Computed values

We ran optB88-vdW on the hexagonal Hf₄AlC₂Te(112̄0) surface (P6̄m2) (film thickness 8.4 Å) and found that its average DOS within approximately ±0.2 eV of the Fermi level is 0.603 states/eV per atom.
When the (11-20) surface of Eu2PBr (R-3m) (8.4 Å film) is calculated with GGA-PBEsol (remark: doubtful), the average DOS within approximately ±0.2 eV of the Fermi level is 2.067 states/eV per atom.
We ran GGA-PBEsol on orthorhombic La₂CoPtGe₄ (Amm2) and found that its average DOS within approximately ±0.2 eV of the Fermi level is 0.494 states/eV per atom, its GH is 51.66 GPa, its modulus of elasticity (Hill average) is 134.0 GPa, its Poisson's ratio from the Hill-averaged bulk and shear moduli is 0.297, its longitudinal sound speed in the polycrystalline material is 4.534 km/s and its polycrystalline shear wave velocity is 2.437 km/s.
When the tetragonal Sr₂Sc₂Bi₂S(100) surface (I4/mmm) (film thickness 9.7 Å) is calculated with r²SCAN, the average DOS within approximately ±0.2 eV of the Fermi level is 0.929 states/eV per atom.
We ran r2SCAN+rVV10 on orthorhombic SrCo₂Ga₅ (Immm) and found that its average DOS within approximately ±0.2 eV of the Fermi level is 0.561 states/eV per atom.
When the hexagonal CaAu₃Zn₃(0001) surface (P6₃/m) (film thickness 4.2 Å) is calculated with GGA-PBEsol (remark: doubtful), the average DOS within approximately ±0.2 eV of the Fermi level is 0.279 states/eV per atom.
We ran GGA-PBEsol on a (001)-oriented film of Y₆Ru₅Ag (≈7-Å-thick layer, film plane {110} in the underlying cubic frame, outermost Ru exchanged for Rh) (remark: doubtful) and found that its average DOS within approximately ±0.2 eV of the Fermi level is 0.646 states/eV per atom.
When orthorhombic MgRuGa (Amm2) is calculated with HISS, the average DOS within approximately ±0.2 eV of the Fermi level is 0.251 states/eV per atom.
When the monoclinic Ta₆Nb(100) surface (C2/m) (film thickness 15.4 Å) is calculated with r²SCAN, the average DOS within approximately ±0.2 eV of the Fermi level is 1.227 states/eV per atom.
When the cubic Ti₃Zn₂N(001) surface (P4₁32) (film thickness 5.1 Å) is calculated with GGA-PBEsol, the average DOS within approximately ±0.2 eV of the Fermi level is 1.106 states/eV per atom.
We ran DFT-LDA on the tetragonal CrAl(101) surface (P4/nmm) (film thickness 10.6 Å) and found that its average DOS within approximately ±0.2 eV of the Fermi level is 0.710 states/eV per atom.
We ran DFT-LDA on the (10-10) surface of La2Cu6P3 (P-62m) (6.2 Å film) and found that its average DOS within approximately ±0.2 eV of the Fermi level is 0.342 states/eV per atom.
We ran r²SCAN on the (010) surface of TiPd (P21/m) (9.0 Å film) and found that its average DOS within approximately ±0.2 eV of the Fermi level is 1.290 states/eV per atom.
When the trigonal BaRuV₂O₈(101̄0) surface (P3̄m1) (film thickness 14.3 Å) is calculated with r2SCAN+D3(BJ)-ATM, the average DOS within approximately ±0.2 eV of the Fermi level is 0.268 states/eV per atom, the spin polarization near the Fermi level is 26.12 % and the largest atomic spin magnetic moment is 1.403 μB.
We ran BEEF-vdW on a (100)-oriented film of YFe₄Ge₂ (roughly 7 Å in thickness, outermost Ge sites occupied by Sn) and found that its average DOS within approximately ±0.2 eV of the Fermi level is 0.967 states/eV per atom, its spin polarization near the Fermi level is -15.67 % and its largest atomic spin magnetic moment is 2.045 μB.
When the tetragonal La₄SnSe₃(100) surface (I4/mmm) (film thickness 15.4 Å) is calculated with optPBE-vdW, the average DOS within approximately ±0.2 eV of the Fermi level is 0.530 states/eV per atom.